At the harmonic transition-state theory on rev-vdW-DF2 level, the reaction HCl* → Cl* + H* on Ni/Si-terminated NiSi(111) precovered with 2.6 Si per nm² (1.16 nm² cell) (remark: this method missed its lab check on clean surfaces' barriers) shows a log10(k_1/s⁻¹), forward step, T = 200 °C of 10.8, a log10(k_1/s⁻¹), forward step, T = 300 °C of 10.9, a log10(k_1/s⁻¹), forward step, T = 400 °C of 11.0, a common logarithm of the rate constant of the back reaction in s⁻¹ per site, at 300 °C and unit coverages of 0.8 and a common logarithm of the reaction probability per molecule striking the surface from the gas at 300 °C of -1.1.
At the harmonic transition-state theory on RPBE//rev-vdW-DF2 level, C6* chain cleavage to CCCCC* and C* on Mo(110) (chain-C6: a chain of bare carbon atoms) shows a log10(k_1/s⁻¹), forward step, T = 200 °C of -1.9, a log10(k_1/s⁻¹), forward step, T = 300 °C of 0.8, a log10(k_1/s⁻¹), forward step, T = 400 °C of 2.7 and a common logarithm of the rate constant of the back reaction in s⁻¹ per site, at 300 °C and unit coverages of 0.7.
At the harmonic transition-state theory on rev-vdW-DF2 level, decomposition of surface-bound cyclo[C(C(CH)(CH2))CCHC(CH2)CHCH] to adsorbed cyclo[C(C(C)(CH2))CCHC(CH2)CHCH] and adsorbed H over Ru(10-15) (remark: this method missed its lab check on barriers) shows a log10(k_1/s⁻¹), forward step, T = 200 °C of 5.5, a log10(k_1/s⁻¹), forward step, T = 300 °C of 6.9, a log10(k_1/s⁻¹), forward step, T = 400 °C of 8.0 and a common logarithm of the rate constant of the back reaction in s⁻¹ per site, at 300 °C and unit coverages of 3.9.
At the harmonic transition-state theory on rev-vdW-DF2 level, the elementary step *AlH2(N(CH3)2) → *AlH2 + *N(CH3)2 on the (110) surface of tungsten (remark: this method missed its lab check on barriers) shows a log10(k_1/s⁻¹), forward step, T = 200 °C of 8.5, a log10(k_1/s⁻¹), forward step, T = 300 °C of 9.4, a log10(k_1/s⁻¹), forward step, T = 400 °C of 10.0, a common logarithm of the rate constant of the back reaction in s⁻¹ per site, at 300 °C and unit coverages of 8.0 and a common logarithm of the reaction probability per molecule striking the surface from the gas at 300 °C of 0.0.
At the harmonic transition-state theory on rev-vdW-DF2 level, the splitting of surface-bound SiBr2N(CH3)2 into surface-bound N(CH3)2 and SiBr2 on the Si-terminated (210) face of TiSi (b shortest, a longest) (remark: this method missed its lab check on barriers) shows a log10(k_1/s⁻¹), forward step, T = 200 °C of 4.2, a log10(k_1/s⁻¹), forward step, T = 300 °C of 5.6, a log10(k_1/s⁻¹), forward step, T = 400 °C of 6.6 and a common logarithm of the rate constant of the back reaction in s⁻¹ per site, at 300 °C and unit coverages of 8.1.
According to harmonic transition-state theory on RPBE//rev-vdW-DF2, the decomposition of surface-bound IrCl(CO) to surface-bound Ir(CO) and chlorine adatom on Ir(111) has a log10(k_1/s⁻¹), forward step, T = 200 °C of 6.5, a log10(k_1/s⁻¹), forward step, T = 300 °C of 7.7, a log10(k_1/s⁻¹), forward step, T = 400 °C of 8.6 and a common logarithm of the rate constant of the back reaction in s⁻¹ per site, at 300 °C and unit coverages of 10.7.
At the harmonic transition-state theory on r²SCAN+rVV10//rev-vdW-DF2 level, the reaction SiHI3* → SiHI2* + I* on Si-terminated NiSi2(111) (remark: the same calculation in rev-vdW-DF2 missed its lab check on barriers; the saddle is mainly another motion than the bond's breaking) shows a log10(k_1/s⁻¹), forward step, T = 200 °C of 8.9, a log10(k_1/s⁻¹), forward step, T = 300 °C of 9.6, a log10(k_1/s⁻¹), forward step, T = 400 °C of 10.1, a common logarithm of the rate constant of the back reaction in s⁻¹ per site, at 300 °C and unit coverages of -2.0 and a common logarithm of the reaction probability per molecule striking the surface from the gas at 300 °C of -2.2.
According to harmonic transition-state theory on r²SCAN+rVV10//rev-vdW-DF2, the elementary step cyclo[C(CH2CH3)CH2CH2CH2CH2]* → cyclo[C(CH2CH3)CH2CH2CH2CH]* + H* on the Co(0001) surface (remark: the same calculation in rev-vdW-DF2 missed its lab check on barriers) has a log10(k_1/s⁻¹), forward step, T = 200 °C of 13.0, a log10(k_1/s⁻¹), forward step, T = 300 °C of 13.0, a log10(k_1/s⁻¹), forward step, T = 400 °C of 13.0 and a common logarithm of the rate constant of the back reaction in s⁻¹ per site, at 300 °C and unit coverages of 4.0.
According to harmonic transition-state theory on RPBE//rev-vdW-DF2, the reaction RhO(cod)* → RhO* + cod* on Rh(211) (cod: 1,5-cyclooctadiene) has a log10(k_1/s⁻¹), forward step, T = 200 °C of 6.8, a log10(k_1/s⁻¹), forward step, T = 300 °C of 7.9, a log10(k_1/s⁻¹), forward step, T = 400 °C of 8.7 and a common logarithm of the rate constant of the back reaction in s⁻¹ per site, at 300 °C and unit coverages of 4.3.
According to harmonic transition-state theory on rev-vdW-DF2, the reaction Co(tmeda)Cl2* → Co(CH3N(CH3)CH2CHN(CH3)CH3)Cl2* + H* on Si-terminated CoSi2(111) (tmeda: tetramethylethylenediamine) (remark: this method missed its lab check on barriers; the path may rise further; the barrier may be too low, as DFT didn't follow the whole path; only an estimate, as no saddle converged) has a log10(k_1/s⁻¹), forward step, T = 200 °C of -4.4, a log10(k_1/s⁻¹), forward step, T = 300 °C of -1.8, a log10(k_1/s⁻¹), forward step, T = 400 °C of 0.1 and a common logarithm of the reaction probability per molecule striking the surface from the gas at 300 °C of -2.8.
At the harmonic transition-state theory on optB88-vdW//rev-vdW-DF2 level, the reaction AlH(CH3)2F* + TiF3* → Al(CH3)2F* + TiHF3* on Al-terminated γ-TiAl(110) (remark: the same calculation in rev-vdW-DF2 missed its lab check on barriers; a lower minimum lies just before the saddle) shows a log10 k_fwd (s⁻¹ per site, unit coverages) at 200 °C of 13.0, a log10 k_fwd (s⁻¹ per site, unit coverages) at 300 °C of 12.7 and a log10 k_fwd (s⁻¹ per site, unit coverages) at 400 °C of 12.5.
According to harmonic transition-state theory on r²SCAN+rVV10//rev-vdW-DF2, the reaction CHCHCHCCH* → CHCCHCHC* + H* on Cu(111) (remark: the same calculation in rev-vdW-DF2 missed its lab check on barriers) has a log10(k_1/s⁻¹), forward step, T = 200 °C of 2.8, a log10(k_1/s⁻¹), forward step, T = 300 °C of 4.6, a log10(k_1/s⁻¹), forward step, T = 400 °C of 5.8 and a common logarithm of the rate constant of the back reaction in s⁻¹ per site, at 300 °C and unit coverages of 7.5.
At the harmonic transition-state theory on RPBE//rev-vdW-DF2 level, the decomposition of surface-bound Ni(CH2CHCH2)2 to surface-bound Ni(CH2CHCH2)(CH2CHCH) and hydrogen adatom on Ni(111) (remark: it probably has a faster way to split) shows a log10(k_1/s⁻¹), forward step, T = 200 °C of 8.2, a log10(k_1/s⁻¹), forward step, T = 300 °C of 9.2, a log10(k_1/s⁻¹), forward step, T = 400 °C of 9.8, a common logarithm of the rate constant of the back reaction in s⁻¹ per site, at 300 °C and unit coverages of 2.8 and a common logarithm of the reaction probability per molecule striking the surface from the gas at 300 °C of -8.1.
According to harmonic transition-state theory on rev-vdW-DF2, the reaction MoOBr4* → MoBr4* + O* on Si-terminated Mo3Si(110) (remark: this method missed its lab check on barriers) has a log10(k_1/s⁻¹), forward step, T = 200 °C of 7.7, a log10(k_1/s⁻¹), forward step, T = 300 °C of 8.6, a log10(k_1/s⁻¹), forward step, T = 400 °C of 9.2, a common logarithm of the rate constant of the back reaction in s⁻¹ per site, at 300 °C and unit coverages of 6.3 and a common logarithm of the reaction probability per molecule striking the surface from the gas at 300 °C of 0.0.
At the harmonic transition-state theory on RPBE//rev-vdW-DF2 level, the reaction Co(CH3NC(CH3)NCH2)* → Co* + CH3NC(CH3)NCH2* on Co/Si-terminated CoSi(100) precovered with 6.8 SiCl per nm² (periodic surface cell of 1.17 square nanometres) (remark: the layer has a lower arrangement that the search missed; the saddle has no imaginary mode on a rigid slab; the layer rearranges into a lower form than its reference) shows a log10(k_1/s⁻¹), forward step, T = 200 °C of 5.4, a log10(k_1/s⁻¹), forward step, T = 300 °C of 6.6 and a log10(k_1/s⁻¹), forward step, T = 400 °C of 7.5.
According to harmonic transition-state theory on r²SCAN+rVV10//rev-vdW-DF2, CH3O(a) → HCHO(a) + H(a) on the Al-terminated (110) face of Al3Ta (remark: the same calculation in rev-vdW-DF2 missed its lab check on barriers) has a log10(k_1/s⁻¹), forward step, T = 200 °C of -7.2, a log10(k_1/s⁻¹), forward step, T = 300 °C of -3.9, a log10(k_1/s⁻¹), forward step, T = 400 °C of -1.5 and a common logarithm of the rate constant of the back reaction in s⁻¹ per site, at 300 °C and unit coverages of 7.4.
According to harmonic transition-state theory on r²SCAN+rVV10//rev-vdW-DF2, the elementary step cyclo[CH2CH2CH2CH2CH]* ⟶ cyclo[CH2CH2CH2CHCH]* + H* on the Ni-terminated (100) facet of δ-Ni2Si in the cell setting b < a < c (remark: the same calculation in rev-vdW-DF2 missed its lab check on barriers) has a log10(k_1/s⁻¹), forward step, T = 200 °C of 13.0, a log10(k_1/s⁻¹), forward step, T = 300 °C of 13.1, a log10(k_1/s⁻¹), forward step, T = 400 °C of 13.1 and a common logarithm of the rate constant of the back reaction in s⁻¹ per site, at 300 °C and unit coverages of 9.4.
According to harmonic transition-state theory on rev-vdW-DF2, the surface reaction Ta(CH3)2* → Ta(CH3)* + CH3* on the N termination of ε-phase TaN(10-11) (remark: this method missed its lab check on barriers) has a log10(k_1/s⁻¹), forward step, T = 200 °C of 6.4, a log10(k_1/s⁻¹), forward step, T = 300 °C of 7.6, a log10(k_1/s⁻¹), forward step, T = 400 °C of 8.5 and a common logarithm of the rate constant of the back reaction in s⁻¹ per site, at 300 °C and unit coverages of 7.5.
At the harmonic transition-state theory on r²SCAN+rVV10//rev-vdW-DF2 level, the reaction AlI3* + CoCl2* → AlClI3* + CoCl* on Al/Co-terminated CoAl(110) (remark: the same calculation in rev-vdW-DF2 missed its lab check on barriers; an adsorbate has partly split; the energy of spin polarization is rev-vdW-DF2's; close to its periodic image, so may depend on the cell's size; may be too high, as its change with spin is borrowed; only an estimate, as no saddle converged; the slab's lower magnetic state isn't used) shows a log10 k_fwd (s⁻¹ per site, unit coverages) at 200 °C of 5.2, a log10 k_fwd (s⁻¹ per site, unit coverages) at 300 °C of 6.7 and a log10 k_fwd (s⁻¹ per site, unit coverages) at 400 °C of 7.7.
At the harmonic transition-state theory on r²SCAN+rVV10//rev-vdW-DF2 level, the decomposition CH3CH2CH3* → CH3CH2CH2* + H* over Si-terminated IrSi(011), indexed with b < a < c (remark: the same calculation in rev-vdW-DF2 missed its lab check on barriers) shows a log10(k_1/s⁻¹), forward step, T = 200 °C of 3.1, a log10(k_1/s⁻¹), forward step, T = 300 °C of 4.6, a log10(k_1/s⁻¹), forward step, T = 400 °C of 5.6, a common logarithm of the rate constant of the back reaction in s⁻¹ per site, at 300 °C and unit coverages of -0.6 and a common logarithm of the reaction probability per molecule striking the surface from the gas at 300 °C of -7.2.
At the harmonic transition-state theory on r²SCAN+rVV10//rev-vdW-DF2 level, the step in which adsorbed TiF4 and adsorbed AlH2 react to give adsorbed AlH2F and adsorbed TiF3 on Al-terminated Al3Ti(110) (remark: the same calculation in rev-vdW-DF2 missed its lab check on barriers; the saddle has no imaginary mode on a rigid slab) shows a log10 k_fwd (s⁻¹ per site, unit coverages) at 200 °C of 6.5, a log10 k_fwd (s⁻¹ per site, unit coverages) at 300 °C of 7.6 and a log10 k_fwd (s⁻¹ per site, unit coverages) at 400 °C of 8.4.
At the harmonic transition-state theory on r²SCAN+rVV10//rev-vdW-DF2 level, the reaction Al(CH3)2ClI* → Al(CH3)2I* + Cl* on Al-terminated θ-CuAl2(001) (remark: the same calculation in rev-vdW-DF2 missed its lab check on barriers; a lower path, on which other bonds change too, may exist) shows a log10(k_1/s⁻¹), forward step, T = 200 °C of 5.3, a log10(k_1/s⁻¹), forward step, T = 300 °C of 6.5, a log10(k_1/s⁻¹), forward step, T = 400 °C of 7.4 and a common logarithm of the rate constant of the back reaction in s⁻¹ per site, at 300 °C and unit coverages of 6.0.
At the harmonic transition-state theory on RPBE//rev-vdW-DF2 level, the reaction CH3Cl* → CH3* + Cl* on Ru/Si-terminated CsCl-type RuSi(110) (remark: the reactant is unbound in this method, so this means little) shows a log10(k_1/s⁻¹), forward step, T = 200 °C of 0.7, a log10(k_1/s⁻¹), forward step, T = 300 °C of 2.9 and a log10(k_1/s⁻¹), forward step, T = 400 °C of 4.5.
According to harmonic transition-state theory on RPBE//rev-vdW-DF2, SiBrI2* → SiBrI* + I* on the Si-terminated tetragonal MoSi2(112) surface (remark: the surface itself rearranges) has a log10(k_1/s⁻¹), forward step, T = 200 °C of 9.1, a log10(k_1/s⁻¹), forward step, T = 300 °C of 9.7, a log10(k_1/s⁻¹), forward step, T = 400 °C of 10.1 and a common logarithm of the rate constant of the back reaction in s⁻¹ per site, at 300 °C and unit coverages of 6.6.
According to harmonic transition-state theory on RPBE//rev-vdW-DF2, CH3CCH(a) → CH3C(a) + CH(a) on the Si-terminated (111) surface of TiSi2 with the C54 structure has a log10(k_1/s⁻¹), forward step, T = 200 °C of -1.7, a log10(k_1/s⁻¹), forward step, T = 300 °C of 0.9, a log10(k_1/s⁻¹), forward step, T = 400 °C of 2.7, a common logarithm of the rate constant of the back reaction in s⁻¹ per site, at 300 °C and unit coverages of 6.2 and a common logarithm of the reaction probability per molecule striking the surface from the gas at 300 °C of -3.8.
According to harmonic transition-state theory on rev-vdW-DF2, the reaction ScI3* + AlI2* → AlI3* + ScI2* on Al/Sc-terminated Al3Sc(111) (remark: this method missed its lab check on barriers; the barrier may be too low, as DFT didn't follow the whole path; a lower minimum lies just before the saddle) has a log10 k_fwd (s⁻¹ per site, unit coverages) at 200 °C of 5.6, a log10 k_fwd (s⁻¹ per site, unit coverages) at 300 °C of 7.0 and a log10 k_fwd (s⁻¹ per site, unit coverages) at 400 °C of 8.0.